First-principles data

Crystal, Case, Method, Remark, Result
"Ce-doped o-ZrO2 (Pca2₁) at 12.5% of the cation sites, with the dopants layered in successive adjacent cation planes perpendicular to b", "Zr28Ce4O64 simulation cell under stress-free conditions, homogeneous 180° switching with the roles of the ferroelectric and spacer layers reversed", HSE06 on r2SCAN+rVV10 geometries, -, calculated band gap (at the transition state) 4.02 eV
"a-InGaZnO4 (low density, 5.24 g/cc)", "O atom (neighbours Ga at 1.96 Å (which has 3 O), In at 2.15 Å (5 O), In at 2.29 Å (6 O), In at 2.33 Å (6 O); 3.37 Å from the defect) at an O vacancy holding one H (charge 0; as H on metal; the missing O was bonded to 2 Ga and 1 Zn; nearest metals Ga at 1.8 Å, Ga at 2.0 Å, Zn at 2.3 Å, In at 3.4 Å and In at 3.9 Å)", LAK on r2SCAN geometries, not checked against measurements; a learned potential made the glass; it may ionize in a larger cell; this form is never the stable one in HSE06, one-third of the trace of the ¹⁷O hyperfine tensor -81.0 MHz; smallest-magnitude principal component of the oxygen-17 hyperfine interaction -69.0 MHz; principal value of A(¹⁷O) with the second-largest magnitude -70.0 MHz; ¹⁷O hyperfine principal value (largest in magnitude) -104 MHz
Mo((CH3)3CN)2(N(CH3)2)2 adsorbed on Mo(110) precovered with 2.3 (CH3)3CN per nm², 1.75 nm² surface supercell, rev-vdW-DF2, -, net adsorbate charge (Bader partitioning of the electron density) -1.17 e; ΔΦ_ads -0.52 eV; upper end of the adsorbate's harmonic vibrational spectrum 3079 cm-1
Fe(acac)3 adsorbed on α-cristobalite SiO2(101) with 4.9 single silanols per nm², "coverage 0.61 per nm², intact", ωB97M-V//r2SCAN+rVV10, the same calculation in r2SCAN+rVV10 missed its lab check, adsorption energy (negative if bound) -1.52 eV
the reaction HCHO* → HCO* + H* on Ru/Si-terminated CsCl-type RuSi(110), -, RPBE//rev-vdW-DF2, not checked against measurements, ΔEr (each adsorbed species calculated separately) 0.20 eV
3-layer stack of H-MoTe2 in AbA BcB CaC stacking, "stacking listed bottom to top, anions in uppercase", rev-vdW-DF2 with spin-orbit coupling, not checked against measurements, average electrostatic potential at the atoms of layer 2 relative to those of layer 1 (layers numbered from the bottom) -49.7 mV; average electrostatic potential at the atoms of layer 3 relative to those of layer 2 (layers numbered from the bottom) -65.6 mV
a 3-atom Au cluster on Pt(111), unreacted with the surface, r2SCAN+rVV10, this method missed its lab check; the program warned about an electronic state, energy of the heaped or upright form less the flat-lying form 0.74 eV
a-Al2O3 (7.2 OH/nm²), "reaction C3H9Si* + H2O → C3H10OSi + H* at a full inhibitor layer of (dimethylamino)trimethylsilane (bound by SiMe3(NMe2) + H* → SiC3H9* + C2H7N; 2.7 per nm²), 1.11 nm² slab cell, gas phase at 10 Pa", transition-state theory on ωB97M-V//r2SCAN+rVV10, r2SCAN+rVV10 missed its lab check on layers' densities and losses; a higher saddle may lie on the way; a lower path may exist; one patch of a glass that a learned potential made; the slab has a lower form; with estimated vibrations, "log10(r_net / s⁻¹) per site at 150 °C, competing reactions neglected -11.9; log10(r_net / s⁻¹) per site at 250 °C, competing reactions neglected -9.6; log10(r_net / s⁻¹) per site at 350 °C, competing reactions neglected -7.9; log10(r_net / s⁻¹) per site at 450 °C, competing reactions neglected -6.7"